Calculated properties

Compound & Symmetry & Theory & Elastic constant (C44) [GPa] & Elastic constant (C55) [GPa] & Elastic constant (C66) [GPa] \\
\hline
Y2AgGe & Amm2 & r²SCAN & 34.2 & 55.2 & 62.2 \\